At the HSE06 hybrid DFT level, ordered Sr₁.₅Ca₁.₅Ag₂Zn (space group C2/m, No. 12) shows an enthalpy of formation of -0.19 eV/atom.
At the r2SCAN meta-GGA level, RuPtP (space group F-43m, No. 216) shows an enthalpy of formation of -0.54 eV/atom.
According to r2SCAN meta-GGA, Sc2Si (space group Cmcm) has an enthalpy of formation of -0.65 eV/atom.
At the DFT-LDA level, SnZrSSe3 (space group P3m1) (remark: doubtful: it includes the strain energy of another functional's geometry) shows an enthalpy of formation of -0.87 eV/atom.
At the MACE-MPA-0 (machine-learned potential) level, In₂BiSbS₆ (space group Pmn2₁, No. 31) shows an enthalpy of formation of -0.44 eV/atom.
At the r2SCAN meta-GGA level, Sc3BiSbTe (space group C2/c) shows an enthalpy of formation of -1.13 eV/atom.
According to r2SCAN meta-GGA, CuGeAs₂ (space group I-42d, No. 122) has an enthalpy of formation of -0.03 eV/atom.
According to DFT (PBEsol), SrCaCdGa (space group F-43m, No. 216) has an enthalpy of formation of -0.36 eV/atom.
According to PET-OMat-S (machine-learned potential), BiIn₂SbTe₆ (space group Cm, No. 8) (remark: doubtful: it includes the strain energy of another functional's geometry) has an enthalpy of formation of -0.20 eV/atom.
According to r2SCAN+rVV10, BaNiZn (space group P-6m2, No. 187) has an enthalpy of formation of -0.05 eV/atom.
At the HSE06 hybrid DFT level, ordered Ba₀.₅Sr₀.₅Ge₂Sb₂ (space group P2/m, No. 10) (remark: doubtful: it includes the strain energy of another functional's geometry) shows an enthalpy of formation of -0.31 eV/atom.
According to DFT-LDA, YNi3Au2 (space group P6/mmm) has an enthalpy of formation of -0.38 eV/atom.
At the vdW-DF-C09 level, ScSi₂NbO₈ (space group I-4, No. 82) (remark: doubtful: it includes the strain energy of another functional's geometry) shows an enthalpy of formation of -3.10 eV/atom.
At the DFT (PBEsol) level, Na3H2F (space group P-3m1) shows an enthalpy of formation of -1.04 eV/atom.
According to PET-MAD-S 1.6 (machine-learned potential), MgCd2Hg2Te5 (space group I-4m2) has an enthalpy of formation of -0.54 eV/atom.
According to DFT (PBEsol), BaCaMg (space group P4/nmm, No. 129) has an enthalpy of formation of -0.04 eV/atom.
At the r2SCAN meta-GGA level, ordered Ba₀.₅Sr₀.₅Mg₂AuAg (space group Amm2, No. 38) shows an enthalpy of formation of -0.43 eV/atom.
At the r2SCAN+D4 level, Zn₆S₅O (space group Pm, No. 6) (remark: doubtful: it includes the strain energy of another functional's geometry) shows an enthalpy of formation of -1.08 eV/atom.
At the HSE06 hybrid DFT level, Ta₅Fe (space group P4/mmm, No. 123) shows an enthalpy of formation of 0.03 eV/atom.
At the DFT (PBEsol) level, TiMnSb (space group P4/nmm, No. 129) shows an enthalpy of formation of -0.37 eV/atom.
According to DFT-LDA, Lu₂SbTe (space group P4/mmm, No. 123) has an enthalpy of formation of -1.15 eV/atom.
At the SevenNet-0 (machine-learned potential) level, MgAu₂ZnAl (space group P3m1, No. 156) shows an enthalpy of formation of -0.44 eV/atom.
According to mBEEF, Mg2BiAsO6 (space group Cmcm) has an enthalpy of formation of -2.13 eV/atom.
At the r2SCAN meta-GGA level, RbClF₆ (space group R-3m, No. 166) shows an enthalpy of formation of -1.28 eV/atom.